Computed values

We ran r2SCAN-D4/SMD//B3LYP-D4 on cleavage of the Si-O bond in Si(C6H5)(OH)2-OSiH3 by aqueous OH⁻, a cluster model for low-k dielectrics and silane monolayers (3 added explicit waters, c(etchant) = 1 mol/L, along the associative path) (remark: this method missed its lab check) and found that its reactant-complex free energy at 25 °C, referenced to the free reactants is -18.1 kJ/mol, its first transition-state free energy referenced to the reactants at infinite separation (silicon–oxygen bond formation, 25 °C) is 29.4 kJ/mol, its Gibbs energy of the addition intermediate at 25 °C measured from the isolated reactants is 10.9 kJ/mol, its ΔG‡(TS2) with respect to the separated reactants for Si–O bond scission at 25 °C is 29.0 kJ/mol and its Gibbs free energy of the product complex relative to the separated reactants at 25 °C is -23.2 kJ/mol.

We ran DLPNO-CCSD(T)/CBS//B3LYP-D4 plus ωB97M-V/SMD solvation on water-induced Si–O bond scission in aqueous SiF3-OSiH3 (a molecular model of SiO2) (microsolvated by 4 additional waters, in pure water, associative channel) (remark: this method missed its lab check) and found that its reactant-complex free energy at 25 °C, referenced to the free reactants is 30.1 kJ/mol, its first transition-state free energy referenced to the reactants at infinite separation (silicon–oxygen bond formation, 25 °C) is 39.8 kJ/mol, its Gibbs free energy of the first intermediate (adduct) relative to the separated reactants at 25 °C is 25.5 kJ/mol, its G_rel of intermediate 2 (adduct, 25 °C, reference: reactants at infinite separation) is 21.3 kJ/mol, its Gibbs free energy change from the isolated reactants to the third transition state (coupled Si-O cleavage and H transfer) at 25 °C is 40.8 kJ/mol and its Gibbs free energy of the product complex relative to the separated reactants at 25 °C is 32.0 kJ/mol.

When the wet-etch step hydrolysing the Si-H bond of SiH2(GeH3)-H (SiGe cluster model) with acid H3O⁺ in water (microsolvated by 3 additional H2O, c(etchant) = 1 mol/L, direct path without an adduct) is calculated with r2SCAN-D4/SMD//B3LYP-D4 (remark: this method missed its lab check; probably too high, as the hydronium must stay beside the bond), the reactant-complex free energy at 25 °C, referenced to the free reactants is 32.8 kJ/mol, the Gibbs free energy of activation for Si–O bond formation, Si–H bond cleavage and 3 H transfers at 25 °C relative to the separated reactants is 118.9 kJ/mol and the Gibbs free energy of the product complex relative to the separated reactants at 25 °C is -12.5 kJ/mol.

When cleavage of the Ge-Ge linkage in Ge(OGeH3)(GeH3)2-GeH3, a cluster model of Ge beneath its native oxide, by aqueous HF2⁻ (microsolvated by 3 additional H2O, c(etchant) = 1 mol/L, direct path without an adduct) is calculated with ωB97M-V/SMD//B3LYP-D4 (remark: this method missed its lab check), the reactant-complex free energy at 25 °C, referenced to the free reactants is 23.2 kJ/mol, the G_rel of the first TS (Ge-F forming, Ge-Ge breaking) at 25 °C, referenced to the free reactants is 117.5 kJ/mol, the Gibbs energy with respect to the infinitely separated reactants of the intermediate with the bond cleaved and a new group attached to the centre at 25 °C is 108.0 kJ/mol, the G_rel of the 2nd TS (H transfer, 25 °C, reference: reactants at infinite separation) is 122.7 kJ/mol and the Gibbs free energy of the product complex relative to the separated reactants at 25 °C is 10.2 kJ/mol.

When the aqueous cleavage of the Si-O bond of Si(OH)2F-OH by two HF (associative mechanism, 3 additional explicit waters, preformed etchant complex at 1 mol/L) is calculated with ωB97M-V/SMD//B3LYP-D4 (remark: this method missed its lab check), the reactant-complex free energy at 25 °C, referenced to the free reactants is 20.1 kJ/mol, the G_rel of the 1st TS (Si–F formation with 4-fold H transfer, 25 °C, separated reactants as reference) is 44.7 kJ/mol, the Gibbs energy of the addition intermediate at 25 °C measured from the isolated reactants is 13.3 kJ/mol, the ΔG‡(TS2) with respect to the separated reactants for Si–O bond scission at 25 °C is 23.6 kJ/mol and the Gibbs free energy of the product complex relative to the separated reactants at 25 °C is -8.4 kJ/mol.

We ran r2SCAN-D4/SMD//B3LYP-D4 on the aqueous cleavage of the Ge-Ge bond of Ge(OH)2F-GeH3 (a cluster model of germanium) by HF (3 further explicit waters, etchant at 1 mol/L, associative path) (remark: this method missed its lab check) and found that its reactant-complex free energy at 25 °C, referenced to the free reactants is 16.4 kJ/mol, its G_rel of the 1st TS (Ge–F formation with 2-fold H transfer, 25 °C, separated reactants as reference) is 42.2 kJ/mol, its Gibbs free energy of the first intermediate (adduct) relative to the separated reactants at 25 °C is 14.2 kJ/mol, its ΔG‡ measured from the separated reactants at 25 °C (TS2: Ge–Ge scission and H transfer) is 162.8 kJ/mol, its Gibbs free energy of the second intermediate (bond cleaved, new group on the central atom) relative to the separated reactants at 25 °C is 152.1 kJ/mol and its Gibbs free energy of the product complex relative to the separated reactants at 25 °C is 12.6 kJ/mol.

When the aqueous cleavage of the Si-O bond of Si(OH)3-OSi(CH3)3 (a cluster model of a silylated oxide or low-k film) by water (helped by H3PO4) (3 further explicit waters, etchant at 1 mol/L, associative path) is calculated with PBE0-D3(BJ)/SMD//B3LYP-D4 (remark: this method missed its lab check), the reactant-complex free energy at 25 °C, referenced to the free reactants is 13.2 kJ/mol, the relative Gibbs energy of TS1 (Si-O bond forming and H transfer, 25 °C, separated reactants taken as zero) is 75.2 kJ/mol, the Gibbs free energy of the first intermediate (adduct) relative to the separated reactants at 25 °C is 66.4 kJ/mol, the Gibbs free energy of TS2 (2 H transfers) relative to the separated reactants at 25 °C is 79.4 kJ/mol, the G_rel of intermediate 2 (adduct, 25 °C, reference: reactants at infinite separation) is 79.3 kJ/mol and the Gibbs free energy of the product complex relative to the separated reactants at 25 °C is 27.0 kJ/mol.

We ran ωB97M-V/SMD//B3LYP-D4 on the Si-H bond of SiH2(SiH3)-H, a model cluster for silicon, oxidized by aqueous H2O2 in the presence of F⁻ (3 extra waters included explicitly, relative to the preassociated etchant at 1 M, multistep oxidation path) (remark: this method missed its lab check) and found that its reactant-complex free energy at 25 °C, referenced to the free reactants is 23.4 kJ/mol, its first transition-state free energy referenced to the reactants at infinite separation (silicon–fluorine bond formation, 25 °C) is 55.7 kJ/mol, its Gibbs energy of the addition intermediate at 25 °C measured from the isolated reactants is 53.4 kJ/mol, its Gibbs energy at 25 °C of the second activated complex (formation of H–O, scission of Si–H and O–O, transfer of hydrogen) taking the separated reactants as zero is 126.5 kJ/mol and its Gibbs free energy of the product complex relative to the separated reactants at 25 °C is -392.5 kJ/mol.